DFT results

R3m InGaZnO4 with W substituted for 6.25% of the Ga atoms (7.7×10²⁰ cm⁻³), Ga–Zn layer-segregated crystal, periodically repeated neutral dopant, fixed undoped r2SCAN cell, 3m-symmetric site, no spin–orbit coupling | LAK on r2SCAN geometries (remark: not checked against measurements; another form is close in energy, and other methods may prefer it) | ratio of doped to pristine band group velocity at the Fermi level, with supercell folding corrected for 0.98 | spectral weight of the unfolded band at the Fermi surface 98 % | W contribution to the band at the Fermi level 0.9 % | host band weight on the substitution site before doping (at the Fermi surface) 1.0 %
neutral Si–Ge bond hydrolysis in SiH2(GeH3)–GeH3 (SiGe cluster model) in water, in neat water with 2 additional explicit waters, direct route without adduct formation | r2SCAN-D4/SMD//B3LYP-D4 (remark: this method missed its lab check; no saddle was found, so a constrained structure stands in for it) | ΔG_TS1 vs. isolated reactants (Si-O forms, Si-Ge breaks, H transfer, 25 °C) 125.9 kJ mol⁻¹